First-principles data

ωB97X-D3(BJ) gives the pre-reaction complex of the gas-phase protolysis Hf(CH3O)I3 + CH3OH → Hf(CH3O)2I2 + HI (singlet) a d(Hf–I) for the bond broken by the reaction of 2.74 Å, a MBO of the Hf–I bond that breaks in the reaction of 0.92, a d(H–O) for the bond broken by the reaction of 0.97 Å, a MBO of the H–O bond that breaks in the reaction of 0.93, a r(Hf–O) for the bond made in the reaction of 2.30 Å and a hafnium-oxygen bond order from Mayer analysis for the bond that the reaction forms of 0.33.